DFT results

Compound	System	Method	Remark	Result
cleavage of SiH(CH3)3* into Si(CH3)3* and H* on the (111) face of iridium predosed with 2.5 Me-amd per square nanometre	1.61 nm² cell, Me-amd: N,N'-dimethylacetamidinate	rev-vdW-DF2	this method missed its lab check on clean surfaces' barriers; the path may rise further; only an estimate, as no saddle converged	activation barrier relative to the adsorbed reactant 0.06 eV; saddle-point energy with respect to the gaseous reactant -0.51 eV
N2H4* → 2 NH2* on F-precovered Rh(111) (11.9 F/nm²)	lateral cell area: 1.01 nm²	r2SCAN+rVV10//rev-vdW-DF2	the same calculation in rev-vdW-DF2 missed its lab check on clean surfaces' barriers; the slab's lower magnetic state isn't used	activation barrier relative to the adsorbed reactant 2.26 eV; difference in gas-referenced transition-state energy between the covered and clean surfaces (covered − clean) 0.02 eV
dissociation step *(CH3)2NNH2 → *N(CH3)2 + *NH2 on Cl/Ru(0001) with 5.9 Cl atoms per nm² already on the surface	lateral cell area: 1.02 nm²	RPBE//rev-vdW-DF2	-	activation barrier relative to the adsorbed reactant 1.08 eV; difference in gas-referenced transition-state energy between the covered and clean surfaces (covered − clean) 0.98 eV